1. Si$_{0.5}$Ge$_{0.5}$(100) 2×1 with a single F bonded to each dimer atom, etch step (*Si)2(*SiF)GeF + HF(g) → (*Si)(*SiF)GeF2 + *SiH (HF breaking the Ge-Si back bond), Ge site with initial d(Ge–F) = 1.74 Å and d(Ge–Si) = 2.40, 2.41, 2.46 Å, 1.22 nm² supercell: transition-state theory on ωB97M-V//r²SCAN+rVV10 (remark: r2SCAN+rVV10 missed its lab check on barriers; one random arrangement of the alloy) log10 of the rate of crossing the barrier in s⁻¹ (from the gas at 1 Torr, per free site, 25 °C) -20.9, log10 of the rate of crossing the barrier in s⁻¹ (from the gas at 1 Torr, per free site, 250 °C) -10.7, log10 of the rate of crossing the barrier in s⁻¹ (from the gas at 1 Torr, per free site, 600 °C) -5.2, log10 of the rate constant of crossing the barrier in s⁻¹ (from the adsorbed state, 25 °C) -19.9, log10 of the rate constant of crossing the barrier in s⁻¹ (from the adsorbed state, 250 °C) -5.9, log10 of the rate constant of crossing the barrier in s⁻¹ (from the adsorbed state, 600 °C) 1.5